Simulation summary

r2SCAN on HSE06 geometries predicts that the lanthanum–scandium complex (LaZr–ScZr) in monoclinic ZrO2 [P2_1/c, monoclinic] (charge -1, spin 1/2, about C1 symmetry, nucleus: Sc with 7 O at 2.03 to 2.66 Å, part of the defect, 2.04 Å from the atom with the most spin) (remark: transition-metal guests' couplings missed their lab check; this charge is never the stable one) has a scandium-45 isotropic hyperfine constant of -11.8 MHz and an anisotropic hyperfine constant b of ⁴⁵Sc (A∥ = a + 2b) of 0.82 MHz.